{"compound": "AlN (aluminium nitride)", "system": "lithium–scandium defect pair (Li_Al–Sc_Al), charge -1, spin 1/2, about Cs symmetry, nucleus: N with 2 Al at 1.85 Å, 1 Sc at 2.05 Å and 1 Li at 2.29 Å, with the most spin", "method": "PBEsol on HSE06 geometries", "a_iso(¹⁴N) [MHz]": 13.3, "¹⁴N anisotropic hyperfine constant b (A∥ = a + 2b) [MHz]": 23.1, "¹⁴N nuclear quadrupole coupling constant [MHz]": 4.11, "atomic spin population (Voronoi partitioning) [electrons]": 0.506}
{"compound": "GaN (gallium(III) nitride)", "system": "interstitial iridium atom, charge +2, spin 1/2, about Cs symmetry, nucleus: N with 1 Ir at 1.74 Å and 2 Ga at 1.90 to 2.12 Å, 1.74 Å from the atom with the most spin", "method": "HSE06", "remark": "this charge is never the stable one", "a_iso(¹⁴N) [MHz]": 11.1, "¹⁴N anisotropic hyperfine constant b (A∥ = a + 2b) [MHz]": 16.7, "atomic spin population (Voronoi partitioning) [electrons]": 0.312, "spin-up minus spin-down s occupation in the atom's PAW sphere [electrons]": 0.008, "local p-channel spin population (PAW-sphere projection) [electrons]": 0.213}
{"compound": "BN (boron nitride)", "space_group": "F-43m", "system": "boron on the nitrogen site, charge +1, spin 1/2, about Cs symmetry, nucleus: N with 4 B at 1.55 to 1.57 Å, 2.54 Å from the atom with the most spin, mean of 2 alike", "method": "HSE06", "remark": "the ground state is unsure", "a_iso(¹⁴N) [MHz]": 7.06, "¹⁴N anisotropic hyperfine constant b (A∥ = a + 2b) [MHz]": 2.49, "¹⁴N nuclear quadrupole coupling constant [MHz]": 0.23, "quadrupolar asymmetry parameter ηQ": 0.32, "atomic spin population (Voronoi partitioning) [electrons]": 0.039, "spin-up minus spin-down s occupation in the atom's PAW sphere [electrons]": 0.003}
{"compound": "beta-Si3N4", "space_group": "P63/m", "system": "Tc on Si's site, charge -2, spin 1/2, about C1 symmetry, nucleus: N with 2 Si at 1.64 to 1.65 Å and 1 Tc at 1.96 Å, 1.96 Å from the atom with the most spin", "method": "r2SCAN on HSE06 geometries", "remark": "in a test radical the isotropic part was over 25% off the all-electron value", "a_iso(¹⁴N) [MHz]": 6.53, "¹⁴N anisotropic hyperfine constant b (A∥ = a + 2b) [MHz]": 2.95}